Calculations on O3-KCrS2 (start: HSE06) with DFT (HSE06) yield a bandgap of the HSE06 calculation used as input to G0W0 of 2.48 eV.

With r2SCAN, we obtain for Mg7O6(OH)2 (I4/mmm) a mass per unit volume of 3.31 g/cm^3, an E_hull (compound itself excluded from the hull) of 90 meV atom⁻¹ and a cohesive energy of 4.87 eV atom⁻¹.

Calculations on La1 P1 Pd1 (P63/mmc, No. 194) with PBE yield an E_f of -1.32 eV atom⁻¹.

Calculations on H2 Na1 P1 (I-4, No. 82) with r2SCAN yield a K0 of 8 GPa.

With r2SCAN, we obtain for Os2 Sb2 Sr1 (I4/mmm, No. 139) (no spin) a mass per unit volume of 10.38 g/cm^3, a cohesive energy of 4.73 eV atom⁻¹ and an electronic density of states at the Fermi level N(EF) of 0.32 per eV per atom.

Calculations on B2 La1 Ru2 (Fddd, No. 70) with r2SCAN yield a mass per unit volume of 7.97 g/cm^3, a cohesive energy of 6.37 eV atom⁻¹ and an electronic density of states at the Fermi level N(EF) of 0.38 per eV per atom.

Calculations on Be1 Co8 Fe14 Zr6 (Fm-3m, No. 225) with a learned potential, on a structure that the potential relaxed and DFT didn't yield a volume after relaxation with a machine-learning interatomic potential instead of DFT of 13.31 A^3/atom, a MLFF formation energy E_form of the MLFF-optimised structure without DFT re-optimisation of -0.178 eV atom⁻¹ and a machine-learned force field energy above the hull of competing phases (MLFF-optimised geometry, not optimised by DFT) of 34 meV atom⁻¹.

With HSE06, we obtain for TlTaCl6 (F-43m) a calculated energy gap of 3.73 eV.

Calculations on Li2 Mn1 Pt2 (P-1, No. 2) with r2SCAN yield an E_f of -0.55 eV atom⁻¹.

Calculations on Br1 Li7 N2 (R-3m, No. 166) (start: r²SCAN) with G0W0 from r2SCAN yield a G0W0-corrected r2SCAN minimum direct band gap of 3.03 eV and a minimum direct gap minus fundamental gap from G0W0 on top of r2SCAN of 0.06 eV.

With r2SCAN+U, we obtain for NaMnFeO4 (Cmc21) a mass per unit volume of 4.73 g/cm^3 and an E_hull (compound itself excluded from the hull) of 78 meV atom⁻¹.

With PBE force theorem, mean field, we obtain for TaFeSi (Pnma) (transition: Néel) a MFA Néel temperature from force-theorem Jij of 475 K.

Calculations on B8 Ca1 Y1 (Cmmm, No. 65) with r2SCAN yield an average volume per atom of 10.3 A^3/atom.

Calculations on H7 La2 Mn1 (R-3m, No. 166) with r2SCAN yield an E_f of -0.50 eV atom⁻¹.

With r2SCAN, we obtain for CsTaF6 (F-43m) a mass per unit volume of 3.59 g/cm^3, an E_hull (compound itself excluded from the hull) of 54 meV atom⁻¹ and a cohesive energy of 5.22 eV atom⁻¹.

Calculations on Cd1 Gd1 Zn1 (P63/mmc, No. 194) with r2SCAN yield an average volume per atom of 22.5 A^3/atom.